Simulation summary

When Hf3SnSe8 (P2/m) is calculated with rev-vdW-DF2 (remark: doubtful: it includes the strain energy of another functional's geometry), the formation energy is -1.07 eV per atom.
When K2CaBr4 (C2/m) is calculated with PET-OMat-S (machine-learned potential), the formation energy is -2.00 eV per atom.
When Co6BSn2 (Fm-3m) is calculated with mBEEF (remark: doubtful), the formation energy is 0.00 eV per atom.
We ran r²SCAN+rVV10 on SrSe3 (P-421m) and found that its formation energy is -1.16 eV per atom.
When Ca3Al2Si2 (Immm) is calculated with PET-OMat-S (machine-learned potential), the formation energy is -0.43 eV per atom.
When Nb2WMo6 (C2/m) is calculated with MACE-MPA-0 (machine-learned potential), the formation energy is -0.07 eV per atom.
When ordered LaAl0.25Ga0.75O3 (P-1) is calculated with MACE-MPA-0 (machine-learned potential), the formation energy is -2.99 eV per atom.
When Ta5W3 (P4/mmm) is calculated with HSE06 (remark: doubtful: it includes the strain energy of another functional's geometry), the formation energy is -0.09 eV per atom.
When CSnPb2 (Pmn21) is calculated with PET-OMat-S (machine-learned potential), the formation energy is 0.79 eV per atom.
When Sc2CuGa2 (C2/m) is calculated with r²SCAN, the formation energy is -0.61 eV per atom.
When FeCoZn (I4mm) is calculated with PET-OMat-S (machine-learned potential), the formation energy is -0.03 eV per atom.
When Y4AuCu2Zn (R-3m) is calculated with r²SCAN+SOC (remark: doubtful: it includes the strain energy of another functional's geometry), the formation energy is -0.47 eV per atom.
We ran PET-OMAD-S (machine-learned potential) on InAl2N3 (Cm) and found that its formation energy is -0.92 eV per atom.
We ran PET-OMAD-S+D3(BJ) (machine-learned potential) on AsSeCl (P3m1) and found that its formation energy is -0.42 eV per atom.
When Mg2GeO4 (Fd-3m) is calculated with PBEsol+D3(BJ) (remark: doubtful: it includes the strain energy of another functional's geometry), the formation energy is -2.46 eV per atom.
We ran r²SCAN+rVV10 on CsMnF4 (P4/n) and found that its formation energy is -3.07 eV per atom.